Calculated properties

RbCsY2Se4 (P-6m2) by HSE06 -> calculated band gap 2.8 eV